Calculated properties

Q: What does r2SCAN+rVV10 give for S1 Se7 Sn4 (P3m1, #156)?
A: The CBM effective mass is 0.59 m0.

Task: estimate the DFT (PBEsol) result for La1 Nb1 O8 Ta1 Y1 (C2, #5).
Answer: CBM effective mass 2.41 m0